r²SCAN+rVV10 with HSE06 band edges run on SiB3 (110)/BaSnO3 (110) heterojunction finished: valence offset (film less substrate) = 1.93 eV, conduction offset (film less substrate) = 1.54 eV